DFT results

Q: What does DFT-r2SCAN give for AlTeS₂ (#166)?
A: The ρ × λ (worst axis) is 145 ×10⁻¹⁶ Ω m².

Q: What does DFT-r2SCAN give for plutonium monosulphide (PuS) (#166)?
A: The magnetization M is 0.00 μ_B/atom.